formula & symmetry & case & theory & remark & result & measured \\
\hline
rocksalt SnTe & Fm-3m, no. 225 & - & PBE & doubtful: the gap is so narrow that the bands may be crossed or inverted & calculated minimum direct band gap 0.018 eV & band gap = 0.3 eV (rock-salt, 0 K, direct) \\
Fe3Pd5 & Pmm2 & - & PBE & - & calculated VBM–CBM gap 0.00 eV & - \\
HfMnGa₂ & Cmmm, no. 65 & in the TiMnGa₂ lattice & PBEsol & - & magnetic moment per atom 0.51 μ_B/atom & - \\
W₃MoSe₈ & Imm2, no. 44 & +1% (010) biaxial strain & PBE+D3(BJ) & - & longest W–X distance (X = first-shell neighbor) 2.542 Å; strain component in the direction normal to (010) -0.382 % & - \\
CdZn₂Te₃ & P3m1, no. 156 & - & PBE & - & hole conductivity effective mass (directional harmonic mean) 0.172 m0 & - \\
Ti & P6/mmm & +0.5% uniaxial strain along [11-20] & PBE & - & lowest zone-center optical phonon frequency (negative if imaginary) 136.9 cm-1 & - \\
ZnS & P6₃/mmc, no. 194 & - & r2SCAN & - & calculated VBM–CBM gap 0.95 eV & ZnS (phase not stated): band gap = 3.7 eV (0 K) \\
Zr4SSe7 & C2 & - & r2SCAN & - & avg. NN distance at the Zr site (4 neighbors) 2.523 Å & - \\
ZrTiSi₂ & Cmmm, no. 65 & - & PBEsol & - & density of states within about 0.2 eV of the Fermi energy 0.525 states/eV per atom & - \\
Sn₂SSe₃ & P2/m, no. 10 & +1.2% (001) biaxial strain & optB88-vdW & - & hole conductivity effective mass (directional harmonic mean) 0.521 m0 & - \\
CdSnSi₂O₇ & C2, no. 5 & - & MACE-MPA-0 (machine-learned potential) & - & lowest zone-center optical phonon frequency (negative if imaginary) 46.73 cm-1 & - \\
BaCuGaP₂ & I-4m2, no. 119 & ε_[100] = -1%, uniaxial & PBE & - & calculated VBM–CBM gap 0.00 eV & - \\
AgIn & C2/m, no. 12 & -1.5% (001) biaxial strain & r2SCAN & without LO-TO splitting & top zone-centre optical mode 157 cm-1 & - \\
Ca₄BiAs & I4mm, no. 107 & external pressure of 0.5 GPa & PET-OMAD-S (machine-learned potential) & - & lowest zone-center optical phonon frequency (negative if imaginary) 69.57 cm-1 & - \\
Ba₂CoCuO₆ & P-3m1, no. 164 & ε_[0001] = -4.5%, uniaxial & PBEsol & doubtful & average lateral strain 0.871 % & - \\
LaNi₂SnPb & I4mm, no. 107 & - & PBE & - & heat of formation -0.35 eV/atom & - \\
LaBr2 & - & sheet & PBE & - & a-axis length 4.148 Å; mean nearest-neighbour distance 3.061 Å; thickness t measured between outermost atomic centres 3.814 Å; minimum distance from La to its nearest neighbors 3.061 Å; longest La–X distance (X = first-shell neighbor) 3.061 Å & - \\
Sr2Fe2As3 & C2/m & - & PBE & - & a-axis length 16.11 Å; lattice parameter b 4.105 Å; cell length c 11.78 Å; conventional-cell β 124.0 degrees & - \\
RbHgCl₃ & Pm-3m, no. 221 & in the KHgCl₃ lattice & PBE & - & density of states within about 0.2 eV of the Fermi energy 0.078 states/eV per atom & - \\
rutile NbO2 & P42/mnm & at 3 GPa & r2SCAN & - & a-axis length 4.926 Å; cell length c 2.877 Å; crystallographic density Dx 5.942 g cm⁻³; mean nearest-neighbour distance 1.995 Å; minimum distance from Nb to its nearest neighbors 1.995 Å; longest Nb–X distance (X = first-shell neighbor) 2.070 Å & NbO2 (rutile type, P42/mnm) at ambient pressure: a = 4.84, c = 2.99 Å (powder), density = 5.9 g/cm³ \\
RhCuAl2 & P4/mmm & -1% biaxial strain in the (001) plane & WC & - & density of states within about 0.2 eV of the Fermi energy 0.287 states/eV per atom; mean carrier speed at the Fermi energy 7.404 10⁵ m/s & - \\
TiWMoC₂ & R3m, no. 160 & - & PBE & - & a-axis length 3.027 Å; cell length c 22.21 Å; crystallographic density Dx 9.942 g cm⁻³; mean nearest-neighbour distance 2.122 Å & - \\
MgCdTe₂ & P-4m2, no. 115 & - & PBE & - & low-frequency dielectric constant 9.8 & - \\
TiBiFe2O6 & R3 & - & r2SCAN & - & density of states within about 0.2 eV of the Fermi energy 0.699 states/eV per atom; maximum site-projected spin moment 3.788 Bohr magnetons & - \\